Calculated properties

Q: What does HSE06 give for the (010) surface of RbKC2 [Pnma] (11.4 Å film)?
A: The ionization energy is 4.25 eV.

Task: estimate the PBEsol+D3(BJ) result for Zn<sub>Cd</sub> in CdCs<sub>3</sub>Br<sub>5</sub> [I4/mcm] (1 in 4) (remark: doubtful: it includes the strain energy of another functional's geometry).
Answer: substitution energy E<sub>sub</sub> -0.34 eV

Q: What does optB88-vdW give for a (110)-oriented surface of Pt<sub>3</sub>Rh<sub>5</sub> [P4/mmm] (5.7 Å film) (remark: doubtful: it includes the strain energy of another functional's geometry)?
A: The E<sub>surf</sub> is 2.40 J/m^2.

Task: estimate the rev-vdW-DF2 result for a (11-20)-oriented surface of ordered Ba<sub>0.5</sub>Ca<sub>0.5</sub>As [P-6m2] (9.4 Å film).
Answer: theoretical band gap 0.00 eV

Task: estimate the PBEsol result for a neutral O interstitial in Ir4Zn3Si [I4/mmm] (32-atom cell, from the pure elements).
Answer: ΔE<sub>f</sub> 1.53 eV

Task: estimate the HSE06 result for a (11-20)-oriented surface of Ga<sub>2</sub>CuPt<sub>4</sub>La [R-3m] (8.5 Å film).
Answer: DOS near E<sub>F</sub> (about ±0.2 eV) 0.424 states/eV per atom

Q: What does PET-OMat-S (machine-learned potential) give for v<sub>C</sub><sup>×</sup> (site 8 of 8) in Ta<sub>3</sub>Si<sub>5</sub>C<sub>8</sub> [Pm] (32-atom cell, from the pure elements)?
A: The ΔE<sub>f</sub> is 0.99 eV.

Q: What does PBEsol give for NbBi<sub>2</sub>NaO<sub>6</sub> [P2<sub>1</sub>/c] (remark: without LO-TO splitting)?
A: The maximum zone-center phonon frequency (no LO-TO splitting) is 690 1/cm.

Task: estimate the HSE06 result for the (010) surface of Nb2WRuO8 [Cmmm] (3.4 Å film) (remark: doubtful: a missing or small moment may come from starting with too little spin, or none).
Answer: theoretical band gap 0.92 eV

Q: What does r2SCAN give for a (110)-oriented surface of RhZrMg<sub>2</sub> [P4mm] (4.6 Å film)?
A: The average nearest-neighbor distance is 2.698 angstrom, the separation of the film's two opposite outermost atomic planes is 2.334 angstrom and the shortest nearest-neighbor distance is 2.499 angstrom.

Task: estimate the HSE06 result for Y<sub>Ir</sub> in D019 Ir<sub>3</sub>Mo (1 in 18).
Answer: DOS near E<sub>F</sub> (about ±0.4 eV) 0.532 states/eV per atom

Task: estimate the r²SCAN+rVV10 result for a (0001)-oriented surface of D019 Ir<sub>3</sub>W (8.8 Å film).
Answer: DOS near E<sub>F</sub> (about ±0.2 eV) 0.688 states/eV per atom

Task: estimate the PBEsol result for Cu<sub>3</sub>Ag<sub>7</sub> [P4mm].
Answer: average volume per atom 15.1 Å³/atom

Task: estimate the r2SCAN result for a neutral In vacancy (site 5 of 5) in In5GaP4Sb2 [P3m1] (36-atom cell, from the pure elements).
Answer: ΔE<sub>f</sub> 1.83 eV

Q: What does DD-r²SCANH give for v<sub>Ge</sub><sup>×</sup> (site 1 of 2) in Al<sub>2</sub>Ge<sub>2</sub>O<sub>7</sub> [P2<sub>1</sub>/m] (44-atom cell)?
A: The theoretical energy gap between occupied and unoccupied states is 5.056 eV, the total spin magnetic moment of the cell is 0.000 μ_B and the maximum site-projected spin moment is 0.817 μ_B.

Q: What does OFR2 give for Al<sub>3</sub>Ag [Pmmn]?
A: The average volume per atom is 16.0 Å³/atom.

Q: What does r2SCAN give for a (11-20)-oriented surface of Al<sub>2</sub>NbZr<sub>3</sub>C<sub>2</sub> [P3m1] (6.5 Å film)?
A: The workfunction is 3.01 eV.

Task: estimate the r²SCAN-L result for AlGeTe<sub>3</sub> [P-31m] (remark: doubtful).
Answer: electron effective mass m* 0.32 m_e

Task: estimate the HSE06 result for Ga substituting for Zn in FrZnAs [P-6m2] (1 in 12).
Answer: substitution energy E<sub>sub</sub> 0.79 eV

Q: What does HSE06 give for Se<sub>Zn</sub> in SnZnCu<sub>2</sub>S<sub>4</sub> [I-42m] (1 in 4)?
A: The theoretical maximum gap around the Fermi energy is 1.309 eV and the theoretical energy gap between occupied and unoccupied states is 1.309 eV.

Q: What does HSE06 give for a Zn substitutional on Al (Zn_{Al}) (next to 8 Al, 1 Mo, 1 Ti and 2 W) in Al₉MoTiW [Fmm2] (1 in 27)?
A: The DOS near E<sub>F</sub> (about ±0.4 eV) is 0.209 states/eV per atom.

Q: What does PBEsol give for Rh<sub>Te</sub><sup>×</sup> in a sheet of GeRhTe<sub>3</sub> (30-atom cell) (remark: doubtful: a missing or small moment may come from starting with too little spin, or none)?
A: The theoretical maximum gap around the Fermi energy is 0.580 eV and the theoretical energy gap between occupied and unoccupied states is 0.000 eV.

Q: What does LDA give for a (100)-oriented surface of GaIn<sub>2</sub>PSb<sub>2</sub> [I-4m2] (4.4 Å film)?
A: The theoretical minimum direct band gap is 0.806 eV.

Task: estimate the PET-OMat-S+D3(BJ) (machine-learned potential) result for ScBr<sub>2</sub>I [C2/m].
Answer: lowest q = 0 optical phonon frequency ν<sub>opt</sub> (minus sign if imaginary) 41.52 1/cm

Q: What does r2SCAN give for VZr<sub>3</sub>N<sub>4</sub> [Pm-3m] (remark: not the ground state)?
A: The D<sub>calc</sub> is 6.816 g/cm³, the average nearest-neighbor distance is 2.263 angstrom, the lattice parameter along the a axis is 4.526 angstrom, the avg. distance from Zr to its 6 NNs is 2.263 angstrom and the avg. distance from V to its 6 NNs is 2.263 angstrom.

Q: What does r2SCAN give for Se<sub>S</sub> (site 1 of 2) in 4Hb-TaS<sub>2</sub> [P6<sub>3</sub>/mmc] (1 in 24)?
A: The DOS near E<sub>F</sub> (about ±0.4 eV) is 0.504 states/eV per atom.

Q: What does OFR2 give for AlPd<sub>2</sub>Ni<sub>4</sub>Ti<sub>5</sub> [Imm2] (remark: doubtful: it includes the strain energy of another functional's geometry)?
A: The formation enthalpy is -0.47 eV/atom.

Q: What does evGW0@r²SCAN give for Mo<sub>2</sub>ZrO<sub>8</sub> [C2/m]?
A: The median ħω of optical transitions is 8.643 eV.

Q: What does HSE06 give for a (11-20)-oriented surface of YLaPS [R3m] (6.1 Å film) (remark: doubtful: it includes the strain energy of another functional's geometry)?
A: The E<sub>surf</sub> is 1.29 J/m^2.

Q: What does r2SCAN give for a (110)-oriented surface of Al<sub>3</sub>RhRu<sub>3</sub>Ti [P4mm] (6.4 Å film)?
A: The DOS near E<sub>F</sub> (about ±0.2 eV) is 0.727 states/eV per atom.

Q: What does PBEsol give for a (100)-oriented surface of MnMg<sub>3</sub>O<sub>4</sub> [I4/mmm] (4.3 Å film) (remark: not the ground state)?
A: The E<sub>vac</sub> − E<sub>CBM</sub> is 2.33 eV.

Task: estimate the r2SCAN result for the (001) surface of Zr2Ni7 [C2/m] (6.0 Å film).
Answer: workfunction 4.91 eV